crystal	symmetry	system	method	remark	result
Ba₂GeO₄ (dibarium germanate)	Ama2	-	DFT-PBEsol	doubtful	m_h* (harmonic average over directions) 1.611 mₑ
BiO2	C2/c	+3% biaxial strain in the (100) plane	DFT-PBEsol	-	m_h* (harmonic average over directions) 1.844 mₑ; mean in-plane normal stress in the tension-positive convention 4.846 GPa
ScGaH₄F₂	I4/mmm	-	DFT (r2SCAN)	doubtful	m_h* (harmonic average over directions) 0.531 mₑ
Ag₂InF₅	Cmcm	+0.5% (010) biaxial strain	DFT (r2SCAN)	doubtful	m_h* (harmonic average over directions) 3.848 mₑ
InGa3S4	R3m	-	DFT (r2SCAN)	-	m_h* (harmonic average over directions) 0.537 mₑ
Ba₃SrGe₂O₈	Amm2	-	DFT (r2SCAN)	-	m_h* (harmonic average over directions) 1.892 mₑ
CsHg2TlTe4	I222	-	DFT-PBEsol	-	m_h* (harmonic average over directions) 0.595 mₑ; modulus of rigidity (Hill average) 6.26 GPa; Hill Young's modulus E_H 16.22 GPa; VRH Poisson's ratio 0.296; polycrystalline longitudinal sound velocity 1.804 km/s
LaLuO₃ (lanthanum lutetium oxide)	P3m1	+1.6% (112̄0) biaxial strain	mBJ	-	m_h* (harmonic average over directions) 1.657 mₑ
Ga₂Al₂PAs₃	P3m1	uniaxial ε_[0001] = +2%, ε_⊥ = 0	PBEsol+D3(BJ)	-	m_h* (harmonic average over directions) 0.187 mₑ; energy difference ΔE with respect to the unstrained lattice 4.269 meV/atom; uniaxial normal stress (compression negative) 3.138 GPa
HfWO5	C2/m	+0.5% uniaxial strain along [001]	DFT (r2SCAN)	-	m_h* (harmonic average over directions) 2.149 mₑ; energy difference ΔE with respect to the unstrained lattice 0.156 meV/atom; uniaxial normal stress (compression negative) 0.758 GPa
Rb₂Na₂Pb₄SbAs₃	Cm	-1% (001) biaxial strain	DFT-PBEsol	doubtful: the gap is so narrow that the bands may be inverted	m_h* (harmonic average over directions) 0.385 mₑ
BaO₆Br₂	C2/c	-	TPSS	doubtful	m_h* (harmonic average over directions) 3.874 mₑ